Calculated properties

PET-OMAD-S (machine-learned potential) predicts that Zn₄Rh₅Mg (P4/mmm) (remark: without LO-TO splitting) has a highest zone-center phonon frequency of 313 cm-1.

DFT-HSE06 gives a sheet of MgSnGe2O6 (R3) (1 layer) (remark: doubtful: it includes the strain energy of another functional's geometry) a formation energy of -1.81 eV/atom.

DFT-PBEsol gives the (001) surface of Au3Cu (Pmmn) (9.8 Å film) (remark: doubtful) a density of states within about 0.2 eV of the Fermi level of 0.330 states/eV per atom.

DFT-r2SCAN predicts that a neutral Ti-on-W antisite (next to 8 W) in W₃Ti (Fm3̄m) (32-atom cell, W-rich) has a formation energy of 0.91 eV.

r2SCAN+D3(BJ) predicts that As substituting for S (site 1 of 8) in NbZrHf₂S₈ (P3m1) (1 in 24) has a density of states within about 0.4 eV of the Fermi level of 0.284 states/eV per atom.

DFT-PBEsol gives a neutral In-on-Sb antisite (site 3 of 3) in Ga₂In₂PSb₃ (P3m1) (32-atom cell, from the pure elements) (remark: doubtful) a formation energy of 1.05 eV.

DFT-HSE06 gives Si substituting for Sb in In3SbS6 (P21/m) (1 in 4) a computed widest gap near the Fermi level of 1.440 eV, a computed gap between filled and empty levels of 1.440 eV, a net spin moment of the cell of 1 μB and a largest spin moment on one atom of 0.276 μB.

DFT-r2SCAN gives Ga₃AlRu₂ (C2) (remark: doubtful: the gap is so narrow that the bands may be inverted) a hole mass (harmonic mean over directions) of 0.206 m_e.

DFT-PBEsol predicts that a neutral missing Sr atom (site 1 of 3) in RuTiSr₃O₇ (I4mm) (48-atom cell) (remark: doubtful: the cells may be in different spin or electronic states, so their differences needn't come from the stated change) has a spin polarisation near the Fermi level of 2.16 % and a net spin moment of the cell of 0.211 μB.

DFT-HSE06 gives Ru3Co3Cu2 (Pmm2) a computed band gap of 0.00 eV.

DFT-r2SCAN gives the (100) surface plane of Ni₄MnGe (C2/m) (7.5 Å film) a surface energy of 2.25 J/m2.

PET-OMat-S (machine-learned potential) predicts that Co substituting for Pd (5-fold site) in Ca2Pd3AgSb4 (C222) (1 in 9) has a substitution energy of 0.80 eV.